DFT results

According to DFT-r2SCAN, TiCoRuAl (F-43m) (at 300 K) has a median mean free path of heat carriers of 55 nm, a v_median of heat-carrying phonons of 3.6 km/s and a median phonon lifetime (heat-carrying modes) of 16 ps.

According to r2SCAN+rVV10, rhombohedral CdGa4Sb4S (#160) (at 300 K) has a median mean free path of heat carriers of 150 nm, a v_median of heat-carrying phonons of 2.1 km/s and a median phonon lifetime (heat-carrying modes) of 71 ps.

At the DFT-r2SCAN level, kusachiite (copper bismuth oxide) (at 300 K) shows a median mean free path of heat carriers of 56 nm, a v_median of heat-carrying phonons of 1.8 km/s and a median phonon lifetime (heat-carrying modes) of 29 ps.

At the r2SCAN+U level, trigonal NiPtGeO6 (#163) (at 600 K) shows a median mean free path of heat carriers of 25 nm, a v_median of heat-carrying phonons of 3.0 km/s and a median phonon lifetime (heat-carrying modes) of 8.0 ps.